1. TaB (Cmcm), Ag substituting for Ta, 1 in 14: LAK DOS near EF (about ±0.4 eV) 0.230 states/eV per atom
2. Nb₅WC₂N₄ (P3m1), P substituting for N (P_{N}) (site 4 of 4), 1-in-16 replacement: HSE06 DOS near EF (about ±0.4 eV) 0.243 states/eV per atom
3. Pt2Ge (P31m), Nb substituting for Pt (11-fold site), 1 in 18: BEEF-vdW DOS near EF (about ±0.4 eV) 0.342 states/eV per atom
4. ordered W₀.₂₅Mo₀.₇₅ (Pm3̄n): r2SCAN DOS near EF (about ±0.4 eV) 0.551 states/eV per atom
5. La2MnPt3As4 (P-4m2), neutral As vacancy (site 2 of 3), 30-atom cell: HSE06 (remark: not the ground state) DOS near EF (about ±0.4 eV) 0.232 states/eV per atom, DOS spin polarization near EF 11.65 %, total spin magnetic moment of the cell 13.48 μB, highest spin moment of any atom 4.237 μB
6. Ta₂NbWSi₈ (P2/m), Hf substituting for Ta (Hf_{Ta}) (site 2 of 2), 1-in-8 replacement: LDA (remark: doubtful) DOS near EF (about ±0.4 eV) 0.268 states/eV per atom
7. Au₄In₂Sb (P2₁/m), neutral In-on-Sb antisite defect (In_{Sb}), 28 atoms/cell: PBEsol DOS near EF (about ±0.4 eV) 0.373 states/eV per atom
8. AgCu₂MnSe₄ (I4̄2m), S substituting for Se (S_{Se}), with 25% sulfur: optB88-vdW DOS near EF (about ±0.4 eV) 0.474 states/eV per atom, DOS spin polarization near EF 51.40 %, total spin magnetic moment of the cell 2.007 μB, highest spin moment of any atom 2.411 μB
9. ordered Ge₁.₅Si₃.₅C (P3m1), neutral C-on-Si antisite defect (C_{Si}) (site 1 of 7), 48 atoms/cell: HSE06 DOS near EF (about ±0.4 eV) 0.052 states/eV per atom
10. Th3P4-type Pa₃As₄, Sn substituting for As (Sn_{As}), 1-in-16 replacement: PBEsol DOS near EF (about ±0.4 eV) 1.625 states/eV per atom
11. L10 NiCu, Co substituting for Ni (Co_{Ni}), 1-in-16 replacement: PBEsol DOS near EF (about ±0.4 eV) 1.391 states/eV per atom, DOS spin polarization near EF -19.20 %, highest spin moment of any atom 1.683 μB
12. TiMoAl₆ (P4/mmm), neutral N interstitial defect (Nᵢ), 32 atoms/cell: PBEsol DOS near EF (about ±0.4 eV) 0.376 states/eV per atom
13. SrRu2IrGa4 (R-3m), Ni substituting for Ir, 1 in 4: HSE06 DOS near EF (about ±0.4 eV) 0.382 states/eV per atom
14. Ca₂HfTaN₄ (P2/m), neutral vacant Hf site (Va_{Hf}), 32 atoms/cell: PBEsol DOS near EF (about ±0.4 eV) 0.038 states/eV per atom
15. L12 TiPd3 (Pm-3m), Co substituting for Pd, 1 in 24: LDA (remark: doubtful) DOS near EF (about ±0.4 eV) 0.372 states/eV per atom
16. SrLaCu₂As₂ (P3̄m1), Sc substituting for Sr (Sc_{Sr}), 1-in-4 replacement: BLYP DOS near EF (about ±0.4 eV) 0.460 states/eV per atom
17. ZrTiV4Ge4 (P4/m): MS-PBEl DOS near EF (about ±0.4 eV) 0.545 states/eV per atom
18. Ca6Zn5Ga (C2/m): HSE06 DOS near EF (about ±0.4 eV) 0.503 states/eV per atom
19. ordered W₁.₅Mo₁.₅Ni (P4mm), neutral W-on-Ni antisite defect (W_{Ni}) (next to 4 Mo and 8 W), 32 atoms/cell: r2SCAN DOS near EF (about ±0.4 eV) 0.822 states/eV per atom
20. CaCu₆Al₆ (C2/m), neutral vacant Al site (Va_{Al}) (site 3 of 3), 26 atoms/cell: HSE06 DOS near EF (about ±0.4 eV) 0.284 states/eV per atom
21. Hf₂TaS₄Se₂ (P3̄m1): vdW-DF-C09 DOS near EF (about ±0.4 eV) 0.264 states/eV per atom
22. A15 Cr₃Ir, Mo substituting for Ir (Mo_{Ir}), 1-in-8 replacement: r2SCAN DOS near EF (about ±0.4 eV) 1.239 states/eV per atom
23. LaRh2Cu4 (I4/mmm), Zr substituting for La, 1 in 4: HSE06 DOS near EF (about ±0.4 eV) 0.532 states/eV per atom
24. CaMgAl (P6̄2m), Cd substituting for Al (Cd_{Al}) (next to 6 Ca and 3 Mg), 1-in-9 replacement: LDA DOS near EF (about ±0.4 eV) 0.636 states/eV per atom